compound; space group; system; method; electron effective mass [electron masses]
Ga2Se2Te; I4_1md; ε_biax = +0.75% in the (001) plane; r2SCAN+D3(BJ); 0.42